- an O vacancy near the interface of amorphous Al2O3 on amorphous SiO2, 0.1 Å into the amorphous SiO2 from interface 2, at a site bonded to 1 Al + 1 Si: HISS (remark: one site in one model; a nearby site is lower; a lower state of another sort isn't counted; includes a wider rearrangement of the stack; not converged with the cell's size; the same calculation in HSE06 missed its lab check) transition level above valence band of amorphous Al2O3 (+2/0) 2.38 eV